hexagonal BaNi2Cu3 (No. 191) / r²SCAN+SOC / volume 15.6 Å³/atom
tetragonal Ca3LaFe4C4 (No. 107) / r2SCAN meta-GGA / volume 16.3 Å³/atom
tetragonal NbAu4 (No. 87), uniaxially strained by -2.4% along [001] / DFT (PBEsol) (remark: without LO-TO splitting) / top optical phonon 167 cm-1
trigonal LaMnSbO6 (No. 149) / HSE06 hybrid DFT / computed band gap 4.09 eV
β-PtAl / r2SCAN meta-GGA / volume 14.4 Å³/atom
AgNiIn2Bi2 (F222) / mBEEF / density of states within about 0.2 eV of the Fermi level 0.441 states/eV per atom
orthorhombic V3MoSi2 (No. 42) / vdW-DF3-opt2 / volume 13.5 Å³/atom
cubic ZrPtPdZn (No. 216) / HSE03 / volume 16.5 Å³/atom
monoclinic BaCa2I5Br (No. 8) / DFT (PBEsol) / bulk modulus 15 GPa
Ga4PAsSb2 (R3m), at 1.5 GPa / r2SCAN meta-GGA / density of states within about 0.2 eV of the Fermi level 0.019 states/eV per atom
tetragonal RbHI2 (No. 140) / EV93 / computed smallest direct gap 4.059 eV
tetragonal TiNbGa2As2 (No. 99) / HSE06 hybrid DFT / elastic constant C33 227.8 GPa / elastic constant C44 37.91 GPa / Poisson's ratio (Hill average) 0.288 / longitudinal speed of sound in a polycrystal 5.422 km/s / transverse speed of sound in a polycrystal 2.958 km/s / elastic Debye temperature 383.6 K
CdBiAs (P3m1) / DFT (PBEsol) / density of states within about 0.4 eV of the Fermi level 0.421 states/eV per atom / highest zone-centre vibration of the computed cell 153.8 cm⁻¹
hexagonal SrMgOTe (No. 186) / HSE06 hybrid DFT / computed smallest direct gap 3.095 eV / hole mass (harmonic mean over directions) 0.461 m_e / shear modulus (Hill average) 24.50 GPa / Young's modulus (Hill average) 62.64 GPa / elastic constant C11 81.21 GPa / elastic constant C12 35.20 GPa
hexagonal AuSe2 (No. 194) / r2SCAN meta-GGA / computed band gap 0.00 eV
cubic V6CuNi (No. 200) / r2SCAN meta-GGA (remark: doubtful) / phonon-limited resistivity at 300 K 153.1 μΩ cm